- K2CeI2Cl4 in C2/m: r²SCAN+rVV10 effective hole mass parallel to b 5.4 m_e, hole effective mass at 12° from the normal to the ab plane 6.5 m_e, mh* (12° from a) 20 m_e
- Zr6GaAl in P-6m2: r²SCAN smallest zirconium–zirconium separation d_min 2.99 Å, closest Zr–Al contact distance 3.06 Å, closest Zr–Ga contact distance 3.06 Å
- monoclinic LiCr₂P₃O₁₀ in P2₁/m, monoclinic: r²SCAN+U E_hull 64 meV atom⁻¹, theoretical density 3.31 g/cc
- orthorhombic Gd₈CrTe₁₃Cl in Cmc2₁, orthorhombic: r²SCAN+rVV10 net magnetization 0.00 μ_B/atom
- tetragonal TiMnRuGe in I-4m2, tetragonal: r²SCAN volume per atom 14.0 Å3/atom
- tetragonal Hf₂MnCoIr₂Al₂ in P-4m2, tetragonal: r²SCAN enthalpy of formation -0.80 eV/atom
- orthorhombic HfGe in Pnma, orthorhombic: r²SCAN mean atoms-in-molecules (AIM) charge on Hf 1.40 e, mean atoms-in-molecules (AIM) charge on Ge -1.40 e
- tetragonal Ba₂MnO₄ in I4/mmm, tetragonal: r²SCAN+U DOS effective mass md* of the conduction band 1.5 m_e, effective density of states at the conduction band edge at 300 K 4.4e+19 cm^-3, energy difference from the first conduction band to the next with the same spin 1.35 eV, mh* 1.7 m_e, hole DOS effective mass 4.4 m_e, 300 K effective density of valence-band states NV 2.3e+20 cm^-3
- LaYRh2B2N2 in P4mm: r²SCAN shear modulus μ 78.5 GPa, Young's modulus E 206 GPa, Poisson's ratio 0.32, theoretical density 7.49 g/cc, bulk modulus of elasticity 185 GPa, universal elastic anisotropy index 0.31
- tetragonal Hf₄AlP in I422, tetragonal: r²SCAN electronic density of states N(EF) with SO coupling 0.34 per eV per atom, atomisation energy per atom including spin-orbit effects 5.93 eV/atom
- C15 SmRh₂: r²SCAN electronic density of states at the Fermi level N(EF) 0.43 per eV per atom
- monoclinic ZrTi₂NiPd₃As₄ in Pm, monoclinic: r²SCAN electric field gradient (EFG) Vzz at zirconium nuclei 4.64 ×10²¹ V/m², asymmetry parameter of the electric field gradient at Zr 0.99, abs(CQ) for Zr 19.7 MHz, frequency of the uppermost Zr NQR line 5.23 MHz, electric field gradient (EFG) Vzz at nickel nuclei 1.51 ×10²¹ V/m², asymmetry parameter of the electric field gradient at Ni 0.99
- tetragonal Mg₂AgGa in P4/mmm, tetragonal: r²SCAN electronic density of states at the Fermi level N(EF) 0.31 per eV per atom
- monoclinic Pb₂PtPuO₆ in C2/m, monoclinic: r²SCAN+U closest Pu–O contact distance 1.88 Å, closest Pt–O contact distance 1.98 Å, closest Pb–O contact distance 2.40 Å
- tetragonal Mg₂NiCu₄Zn in P4/mmm, tetragonal: r²SCAN mean atoms-in-molecules (AIM) charge on Mg 1.59 e, mean atoms-in-molecules (AIM) charge on Ni -0.54 e, mean atoms-in-molecules (AIM) charge on Cu -0.58 e, mean atoms-in-molecules (AIM) charge on Zn -0.32 e
- monoclinic Tl₈HgO₄ in C2/m, monoclinic: r²SCAN+rVV10 threshold photon energy ħω_ib for interband absorption 0.64 eV, solar absorptance of an opaque sample 67 %, visible light transmission (VLT) through a 10 nm film 47 %, energy width ΔE of the hyperbolic window 0.00 eV, interband ε2 averaged over 800–2500 nm 4.8